Computed values

ZnBa₂N₂ [I4/mmm] was studied in DFT-HSE06, where its assured complexity factor of the holes in HSE06 equals 1.1, its assured density-of-states mass of the holes in HSE06 equals 0.86 mₑ, its least vertical distance from the electrons' band to the next, near its edge, in HSE06, up to 5 eV equals 1.34 eV, its mean mass of the heavier carrier in HSE06 equals 0.83 mₑ and its contrast between the electrons' and the holes' directions in HSE06 equals 11.1.